Calculated properties

B2GP-PLYP-D3(BJ)//ωB97X-D3(BJ) gives gaseous NbCl4 (name: niobium tetrachloride) (remark: not checked against measurements) a vertical ionization energy of 7.80 eV, an adiabatic ionization energy of 7.62 eV, a vertical electron affinity of 2.06 eV, an adiabatic electron affinity of 2.50 eV and an anion vertical detachment energy of 2.85 eV.

rev-vdW-DF2 with HSE06 band edges predicts that a bismuth substitutional on silicon in 4H-SiC (at the 2b position with 4 carbon neighbors averaging 1.89 Å away, atoms exchanged with the elements in their pure form) (remark: a lower state may be missing; not converged with the cell's size; not checked against measurements) has a formation energy with Fermi level in mid gap of 5.55 eV and a most stable charge with Fermi level in mid gap of 1 e.

r²SCAN + spin-orbit coupling predicts that Pd4La3 in R-3, #148 (geometry optimized at the r²SCAN level) has a mean Fermi velocity of 3.23 ×10⁵ m/s.

HSE06 ΔSCF on r²SCAN+rVV10 geometries gives a C atom (in CH3Ga; bonded to 3 H and Ga) of reacted GaMe3 (split into CH3Ga (on Al and N) and 2 × CH3 (on Al)) on bare (10-10) face of AlN (adsorbed at a surface density of 1.08 × 10¹⁴ per cm²) (remark: its lab check passed, but had no case like this; other products may be lower) a core-level C 1s binding energy (from the vacuum level of the adsorbate-free surface, calibrated to one measured line) of 289.52 eV.